First-principles data

GGA-PBE run on NiSi2 (Fm-3m), +2.25% shear strain between [001] and [110] finished: D(E) averaged from about 0.2 eV below to about 0.2 eV above EF = 0.306 states/eV per atom, Fermi velocity averaged over the Fermi surface = 6.710 10⁵ m/s, energy relative to the unstrained structure = 1.585 meV/atom, shearing stress = 1.718 GPa
r²SCAN run on RuIrO4 (P-421m), +1.5% biaxial strain in the (110) plane finished: D(E) averaged from about 0.4 eV below to about 0.4 eV above EF = 0.468 states/eV per atom, energy relative to the unstrained structure = 9.992 meV/atom, average in-plane stress (tensile positive) = 10.06 GPa
WC run on rhombohedral perovskite cesium germanium trichloride, (0001) biaxial strain, ε = -1.5% finished: average volume per atom = 28.5 Å³ per atom
r²SCAN run on Ca₂In₂O₅ (I4/mmm, #139) finished: frequency of the lowest Γ-point optical mode (negative values denote imaginary frequencies) = -321.7 cm⁻¹